First-principles data

LaSF (space group P-6m2) by DFT-r2SCAN => density of states effective mass for electrons 0.46 m₀, effective density of states in the conduction band at 300 K 7.8e+18 cm^-3, ΔE to next CB 1.69 eV, mh 1.4 m₀, valence-band density-of-states effective mass 2.4 m₀, effective density of states for holes at T = 300 K 9.4e+19 cm^-3
K₄AuI₃ (space group Cmmm, orthorhombic) by r²SCAN+rVV10 => NN K–Au separation 3.39 Å, NN K–I separation 3.46 Å
TiPd₂Pt (space group Amm2, orthorhombic) by DFT-r2SCAN => electronic density of states N(EF) with SO coupling 0.27 per eV per atom
K2HfBr2Cl4 (space group C2/m) by r²SCAN+rVV10 => principal component of the electric field gradient at the chlorine site 4.73 ×10²¹ V/m², asymmetry parameter of the electric field gradient at Cl 0.04, magnitude of the Cl quadrupole coupling constant 9.34 MHz, maximum chlorine nuclear quadrupole resonance (NQR) frequency 4.67 MHz
YHfB₄ (space group P6/mmm, hexagonal) by DFT-r2SCAN => enthalpy of formation -0.86 eV per atom
Hf₂Cr₃Si (space group P6₃/mmc, hexagonal) by DFT-r2SCAN => Fermi-level density of states 0.81 per eV per atom
Y2CuGa (space group P4/mmm) by DFT-r2SCAN => shear modulus 40.0 GPa, E 101 GPa, Poisson coefficient 0.27, mass per unit volume 5.91 g/cm³, incompressibility K 72.5 GPa, A^U 0.08
MgSn (space group Pmmn) by DFT-r2SCAN => hyperbolic spectral bandwidth Δ(ħω) 0.00 eV, average interband contribution to Im(ε) in the 800–2500 nm range 48